Simulation summary

formula & space group & case & functional & remark & computed band gap [eV] & experimental value \\
\hline
NiSi & No. 62 & lattice fixed to that of TiSi & RPBE & - & 0.00 & unstrained NiSi (Pnma): band gap = 0 eV (metallic, no gap) \\
ordered LiTa$_{0.5}$Nb$_{0.5}$S$_{3}$ & No. 146 & -2% isotropic strain within the (0001) plane & HSE06@PBE & - & 1.68 & - \\
ordered AlAs$_{0.5}$Sb$_{0.5}$ & No. 156 & +2% isotropic strain within the (0001) plane & HSE06@PBE & - & 0.75 & - \\
K$_{2}$Zn$_{3}$N$_{2}$Te & No. 191 & at a pressure of 1.5 GPa & BLYP & - & 0.68 & - \\
PbSiCSn & Pmm2 & on the lattice of GeSiCSn & GGA-PBE & - & 0.00 & - \\
ordered Ga$_{0.5}$Al$_{0.5}$Sb & No. 156 & - & revPBE & doubtful: the gap is so narrow that the bands may be crossed or inverted & 0.10 & - \\
rhombohedral BaTiO3 & R3m & - & GW (G₀W₀@PBE) & doubtful: the step to a band edge, which was taken from another method's bands, may not hold here & 3.92 & BaTiO3 (tetragonal, P4mm): band gap = 3.2 eV \\
NbWS2Se2 & - & sheet & r²SCAN & - & 0.00 & - \\